orthorhombic Li3VO4 (Pmn21, orthorhombic) / r²SCAN / ρ_calc 2.68 g cm⁻³ / energy above the convex hull of competing phases -155 meV atom⁻¹ / cohesive energy of the solid 5.14 eV atom⁻¹
melilite-type Ca2ZnGe2O7 / r²SCAN / ρ_calc 4.10 g cm⁻³ / energy above the convex hull of competing phases 29 meV atom⁻¹ / cohesive energy of the solid 5.13 eV atom⁻¹